At the r2SCAN on HSE06 geometries level, C on Al's site in wurtzite AlN [P63mc] (charge +2, spin 1/2, about Cs symmetry, nucleus: N with 3 Al at 1.88 to 1.90 Å, with the most spin) (remark: in a test radical the isotropic part was over 25% off the all-electron value) shows an isotropic ¹⁴N hyperfine coupling a of 47.4 MHz and an axial ¹⁴N hyperfine coupling b (A∥ = a + 2b) of 37.2 MHz.